We ran MACE-MPA-0+D3(BJ) (machine-learned potential) on BaSrCaS₃ (C2/m) and found that its shear modulus (Hill average) is 31.48 GPa, its Young's modulus (Hill average) is 78.09 GPa, its highest zone-centre vibration of the computed cell is 284.7 cm⁻¹, its energy of mixing from Ba2CaS3 and Sr2CaS3 in the P-3m1 structure is 17.53 meV/atom, its Poisson's ratio (Hill average) is 0.240 and its longitudinal speed of sound in a polycrystal is 5.013 km/s. We ran HSE12 on TiGaSi (Cmcm) and found that its density of states within about 0.2 eV of the Fermi level is 0.294 states/eV per atom. When V6PtNi (Pm-3) is calculated with DFT-PBEsol, the density of states within about 0.2 eV of the Fermi level is 1.378 states/eV per atom, the shear modulus (Hill average) is 106.7 GPa, the Young's modulus (Hill average) is 276.9 GPa, the elastic constant C11 is 418.1 GPa, the elastic constant C12 is 133.4 GPa and the elastic constant C44 is 87.83 GPa. When LiAgSe (F4̄3m) is calculated with DFT (LDA) (remark: without LO-TO splitting), the highest zone-center phonon is 249 cm-1.